| compound | symmetry | functional | remark | heat of formation [eV atom⁻¹] |
|---|---|---|---|---|
| Ni4AuCuSn2 | Amm2 | WC | doubtful: it includes the strain energy of another functional's geometry | -0.08 |